Calculated properties

With hybrid DFT (HSE06), we obtain for Y3RhAl3Ge2 [P-62m] a density of electronic states g(E) within roughly 0.2 eV on either side of the Fermi level of 0.221 states/eV per atom.